HSE06 hybrid DFT predicts that an interstitial C atom close to the interface between SiO2 and 4H-SiC(1-100) (1.2 Å into the amorphous SiO2 from interface 2, bonded to 1 C + 3 Si at charge +2, bonded to 4 Si at charge -2) (remark: one site in one model; includes a wider rearrangement of the stack; the defect moves or rebonds away from this site; not converged with the cell's size; this method missed its lab check) has an optical charge-transition level from charge 0 to -1, relative to the 4H-SiC VBM of 2.83 eV, a Franck-Condon shift in the final state of the 0 → -1 charge transition of 1.06 eV, an optical charge-transition level from charge -1 to 0, relative to the 4H-SiC VBM of 1.24 eV, a Franck-Condon shift in the final state of the -1 → 0 charge transition of 0.52 eV and a ΔQ (0/-1) of 2.2 amu^½ Å.